Computed values

Compound  Space group  System  Theory  Result
TiBiSe2  P-6m2  (11-20) surface, 5.2 Å film  r²SCAN  magnetic moment 0.06 μB/atom
Mg2Zn3SSe4  R3m  neutral S vacancy, 40-atom cell, from the pure elements  r²SCAN  formation energy 3.91 eV